r2SCAN+rVV10 run on hydroxylated α-cristobalite SiO2(101) (single silanols, 4.9 OH/nm²), reaction O-InMe2* + H → O-InMe* + CH4 (ligand's removal by a hydrogen atom; following O-H* + InMe3 → O-InMe2* + CH4; the grafted In is bonded to one O and one OH of the surface), 1.63 nm² surface cell (remark: not checked against measurements; an electron probably moves, or a bond changes, on adsorption; the surface has already gained unpaired spins) finished: reactant Ead (negative for exothermic adsorption) = -0.44 eV
RPBE//r2SCAN+rVV10 run on Ge(100)-(2×1), with one H on each dimer atom, etch step (*Ge)2(*GeH)GeI + HI(g) → (*Ge)2GeI2 + *GeH2 (HI breaking the Ge-Ge dimer bond), 1.28 nm² cell (remark: not checked against measurements) finished: initial-state adsorption energy Ead (negative for binding) = 0.04 eV, ΔE (separated reactants → product) = 0.62 eV